## Al2SrSi2 in P-3m1, No. 164, (11-20) surface plane, 6.3 Å film
PBEsol results
density of states within about 0.2 eV of the Fermi level: 0.266 states/eV per atom

## δ-WN in P-6m2
PBEsol results
density of states within about 0.2 eV of the Fermi level: 0.512 states/eV per atom
mean Fermi velocity: 7.103 10⁵ m/s

## ReSTe in R3m, No. 160, atomically thin sheet, 3 layers
PBE results
density of states within about 0.2 eV of the Fermi level: 0.837 states/eV per atom

## ordered NbS1.5Te0.5 in Pmn2_1, No. 31, atomically thin sheet, 4 layers
PBE+D3(BJ) results
density of states within about 0.2 eV of the Fermi level: 0.750 states/eV per atom

## silver in R-3m, No. 166
r2SCAN results
density of states within about 0.2 eV of the Fermi level: 0.265 states/eV per atom
mean Fermi velocity: 14.01 10⁵ m/s

## ZrNi, (010) film, about 15 Å thick
PBE results
density of states within about 0.2 eV of the Fermi level: 0.870 states/eV per atom

## SnSTe in F-43m, No. 216, (001) surface plane, 16.9 Å film
PBE results
density of states within about 0.2 eV of the Fermi level: 0.282 states/eV per atom

## La2Au2SnAs in P-6m2, (11-20) surface, 9.4 Å film
PBE results
remark: doubtful
density of states within about 0.2 eV of the Fermi level: 0.344 states/eV per atom